Calculated properties

amorphous HfO2 with 6.7 OH/nm², reaction [C3H7O]* + HfCp(NMe2)3 → NMe2* + [C3H7O]Hf(C5H5)(NMe2)2 (HfCp(NMe2)3 = (cyclopentadienyl)tris(dimethylamido)hafnium) at a full inhibitor layer of isopropanol (bound by iPrOH + OH* → C3H7O* + H2O; 5.0 per nm²), less one molecule per cell,, 1.19 nm² surface unit cell, gas-phase pressure of 10 Pa; transition-state theory on optB88-vdW//r²SCAN+rVV10 (remark: not checked against measurements; from a constrained structure, not a true saddle; one patch of a glass that a learned potential made; the final products' energy is unknown; with estimated vibrations); log₁₀ of the net reaction rate per surface site (s⁻¹) at 150 °C, side reactions ignored -47.6; log₁₀ of the net reaction rate per surface site (s⁻¹) at 250 °C, side reactions ignored -39.8; log₁₀ of the net reaction rate per surface site (s⁻¹) at 350 °C, side reactions ignored -34.6
low-density a-InGaZnO4 model with ρ = 5.53 g·cm⁻³, O atom (bonded to 2 Ga and 1 Zn; 1.80 Å from the defect) at interstitial H (charge -1; as a hydroxyl; nearest metals Zn at 2.5 Å, Zn at 2.5 Å, In at 2.6 Å, Ga at 2.7 Å and Ga at 2.9 Å); LAK on r²SCAN geometries (remark: such values missed their lab check; a learned potential made the glass; metals trap two of the electrons, and in HSE06 such forms are almost never as stable as charge +1); ¹⁷O quadrupole coupling C_Q (eQV_zz/h) 3.77 MHz
gas-phase dissociative electron attachment e⁻ + Cu(NMe2)2 → Cu(NMe2)⁻ + NMe2; r²SCAN-D4//ωB97X-D3(BJ) (remark: not checked against measurements); reaction threshold energy from thermochemistry at 0 K 2.03 eV
clean Ru(0001), N atom (in C8H24N4Ta; bonded to 2 C and Ta) of the adsorbed product of the step Ta(NMe2)5 → Ta(NMe2)4* + NMe2*, surface coverage 0.99 nm⁻²; RPBE ΔSCF on r²SCAN+rVV10 geometries (remark: not checked against measurements; the product may have lower forms; the hole is probably overscreened in this small cell; a charge-transfer final state, so the main line may lie higher); shift in nitrogen 1s binding energy from the mean value for inequivalent nitrogen atoms bonded to 2 C and Ta in gaseous pentakis(dimethylamino)tantalum, after addition of the adsorbate-free surface's work function 0.27 eV
α-quartz SiO2(0001) with 9.7 geminal silanols per nm², etch step (*O)2Si(OH)2 + H2O(g) + NH3(g) → (*O)Si(OH)3 + *OH + NH3(g) (H2O breaking the Si-O back bond, with NH3 as the proton's relay), 1.44 nm² cell; HSE06-D3(BJ)//r²SCAN+rVV10 (remark: not checked against measurements; a better way to the gas may need less); desorption energy of the gas-phase product 0.37 eV
Si(100)-(2×1), with one F on each dimer atom, one impact of a neutral 25 eV Ar atom, incident along the normal, aimed at a point 0.1 Å from the highest atom, which is F, on a line that passes 0.11 Å from F 1.5 Å above the top and 0.60 Å from Si at the top, slab at 0 K, depths below the host's highest atom, negative above it; r²SCAN molecular dynamics (remark: one trajectory, not a mean); potential energy gain after 1.2 fs -0.01 eV; potential energy gain after 7.1 fs 0.14 eV; potential energy gain after 13.1 fs 2.06 eV; potential energy gain after 19.9 fs 10.45 eV; potential energy gain after 21.6 fs 11.56 eV; potential energy gain after 47 fs 6.08 eV
the reaction 3/4 NiSi(s) + SiH3Cl(g) → 3/4 NiSi2(s) + 1/4 SiCl4(g) + 3/2 H2(g); r²SCAN+rVV10//rev-vdW-DF2 (remark: not checked against measurements); ΔE_elec of reaction -0.25 eV; Gibbs reaction energy at 200 °C, all gases at 1 bar each -0.59 eV; Gibbs reaction energy at 300 °C, all gases at 1 bar each -0.65 eV; Gibbs reaction energy at 400 °C, all gases at 1 bar each -0.71 eV
gaseous Hf(SiMe3)(OMe)3, name: trimethoxo(trimethylsilyl)hafnium; r²SCAN-D4//ωB97X-D3(BJ) (remark: not checked against measurements; the ion is at best metastable; a dipole-bound anion wouldn't show in this basis); electron affinity E(optimized neutral) − E(optimized anion) -0.29 eV
amorphous Al2O3 with 7.2 OH groups/nm², C atom (bonded to H, 2 C and Ru; one of 5 alike) of intact adsorbed RuCpEt(CO)2, surface coverage 0.90 nm⁻²; r²SCAN+rVV10 (remark: one small patch, and a learned potential made the glass; the surface is metastable, as it has a lower form); C-H bond distance 1.08 Å; C–C bond length 1.43 Å; C-Ru bond distance 2.28 Å; height h above the top non-H atom of the adsorbate-free slab 2.2 Å
the gas-phase dissociative ionization e⁻ + SnOF2 → SnF2⁺ + O + 2 e⁻; r²SCAN-D4//ωB97X-D3(BJ) (remark: not checked against measurements); reaction threshold energy from thermochemistry at 0 K 12.97 eV
α-Si3N4, substitutional C impurity at the N site (C(N)), 2a site, CN = 3 (Si), d_avg = 1.73 Å; r²SCAN with HSE06 band edges (remark: such peaks were too low in GaN; this method missed its lab check on levels); luminescence peak if a centre of charge 0 captures an electron radiatively 2.58 eV
(321) twin boundary in rutile TiO2; r²SCAN (remark: not checked against measurements; may depend on the cell's size; a lower structure may exist; the cut leaves faces that lie above the crystal's plain ones; the boundary is a wide layer); W_sep 1.76 J m⁻²